First-principles data

Compound, Space group, Case, Functional, Remark, Result
Si, -, "As-N pair (As_Si–N_i), charge +1, spin 1/2, about C1 symmetry, nucleus: Si with 1 N at 1.74 Å and 3 Si at 2.29 to 2.63 Å, with the most spin", HSE, this charge is never the stable one, net spin on the atom (in its Voronoi cell) 0.425 electrons; net s spin on the atom (in its PAW sphere) 0.022 electrons; net p spin on the atom (in its PAW sphere) 0.149 electrons; net d spin on the atom (in its PAW sphere) 0.002 electrons
4H-SiC, P63mc, "Mn on Si's site, 4H polytype, charge -1, spin 2, on the quasi-cubic site of Si, about Cs symmetry, nucleus: Si with 4 C at 1.83 to 1.90 Å, 3.09 Å from the atom with the most spin, mean of 2 alike, the higher in isotropic coupling's size of 2 such", r2SCAN on HSE06 geometries, -, net spin on the atom (in its Voronoi cell) 0.025 electrons